DFT results

rev-vdW-DF2//r2SCAN+rVV10 gives the reaction O-H* + WCl5 → O-WCl4* + HCl on TiN(111), with a full layer of O in the places of the next N, and H on one O in three (0.93 nm² cell) (remark: not checked against measurements; other bonds change too) a reaction energy to the adsorbed products, relative to the separated reactants of -0.42 eV, a reaction energy from the separated reactants to the separated products of -0.31 eV and a gaseous product desorption energy of 0.11 eV.
ωB97M-V//r2SCAN+rVV10 predicts that the reaction MoO2Cl2 → MoO2Cl* + Cl* on amino-functionalized HfO2(001) (monoclinic phase, μ-NH2 coverage 3.8/nm², μ-OH coverage 3.8/nm²) (surface cell area 1.06 nm²) (remark: not checked against measurements; the slab has a lower form) has a reaction energy to the adsorbed products, relative to the separated reactants of -1.65 eV.
HSE06-D3(BJ)//r2SCAN+rVV10 predicts that the reaction C10H23OSi* + H* → C10H24OSi at a full inhibitor layer of (dimethylamino)dimethyl(octyl)silane (bound by SiMe2(nOct)(NMe2) + H* → SiC10H23* + C2H7N; 2.8 per nm²) on amorphous SiO2 with 4.1 OH per nm² (1.45 nm² cell) (remark: r2SCAN+rVV10 missed its lab check on layers' densities and losses; one patch of a glass that a learned potential made; the slab has a lower form) has a reaction energy with products adsorbed of 1.86 eV, a reaction energy after desorption of the gaseous product of 3.08 eV and a gaseous product desorption energy of 1.22 eV.
rev-vdW-DF2//r2SCAN+rVV10 predicts that the reaction Ru(acac)3 → C15H20O6Ru* + H* (by C-H scission; Ru(acac)3 = tris(acetylacetonato)ruthenium) on bare Cu(111) (1.48 nm² cell) (remark: not checked against measurements) has a reaction energy to the adsorbed products, relative to the separated reactants of -0.46 eV.
rev-vdW-DF2//r2SCAN+rVV10 predicts that the reaction C8H20NSi* + H2 → SiMe2(nBu)(NMe2) + H* at a full inhibitor layer of butyl(dimethylamino)dimethylsilane (bound by SiMe2(nBu)(NMe2) → SiC8H20N* + ½ H2; 2.0 per nm²) on W (110), bare (surface cell area 1.48 nm²) (remark: r2SCAN+rVV10 missed its lab check on layers' densities and losses) has a reaction energy to the adsorbed products, relative to the separated reactants of -0.33 eV, a reaction energy from the separated reactants to the separated products of 0.37 eV and a gaseous product desorption energy of 0.70 eV.
HSE06-D3(BJ)//r2SCAN+rVV10 gives the reaction [C2H5O]* + MoO2Cl2 → Cl* + [C2H5O]MoO2Cl at a full inhibitor layer of ethanol (bound by EtOH + OH* → C2H5O* + H2O; 3.4 per nm²), less one molecule per cell, on amorphous MoO3 surface bearing 4.1 OH groups per square nanometer, a model of the native oxide on Mo metal (surface cell area 1.46 nm²) (remark: not checked against measurements; in the adsorbed product the ligand only bridges to the surface; one patch of a glass that a learned potential made) a reaction energy to the adsorbed products, relative to the separated reactants of -0.70 eV.
r2SCAN+rVV10 gives the reaction HfCl4 → HfCl3* + Cl* at a full inhibitor layer of acetone (bound by acetone → C3H5O* + ½ H2; 4.4 per nm²) on Ru (0001), bare (surface cell area 1.57 nm²) (remark: not checked against measurements; the inhibitors move aside, over an unknown barrier) a reaction energy to the adsorbed products, relative to the separated reactants of -1.46 eV.